Simulation summary

When LaPtAg (Pmma) is calculated with r²SCAN, the electrons per atom (filled shells, La 5d) is 2.0, the band centre from the Fermi level (filled shells, La 5d) is -2.88 eV, the electrons per atom (filled shells, La 4f) is 0.2, the band centre from the Fermi level (filled shells, La 4f) is -2.41 eV, the electrons per atom (filled shells, Pt 5d) is 9.0 and the band centre from the Fermi level (filled shells, Pt 5d) is -3.24 eV.